Computed values

1. Ca3Ir4Ge4 (I-43m), r2SCAN structure: HSE06 + Boltzmann transport with a constant mean free path (remark: the same calculation in r2SCAN missed its lab check) apparent carrier concentration from the magnitude of the mean Hall coefficient at 295 K 2.56 ×10²² cm⁻³, Hall mobility at 295 K divided by the mean free path in nm 0.871 cm² V⁻¹ s⁻¹
2. amorphous In-Zn-O with In:Zn = 1:1, O atom (bonded to 4 In; to 3 In without the defect; 2.94 Å from the defect) at interstitial H (charge -1; as a hydroxyl; nearest metals In at 2.6 Å, In at 2.7 Å, In at 2.7 Å, Zn at 2.9 Å and Zn at 3.1 Å): DFT (r2SCAN) (remark: not checked against measurements; a learned potential made the glass; metals trap two of the electrons, and in HSE06 such forms are almost never as stable as charge +1; includes a lasting rearrangement of the glass; without the cell's charged background, about 0.2 eV higher per unit of positive charge; with the core hole its sign may differ) O 1s BE shift (initial state only) vs. mean O BE of the defect-free film -0.07 eV, initial-state O 1s core-level binding energy shift relative to the same atom in the defect-free structure 0.06 eV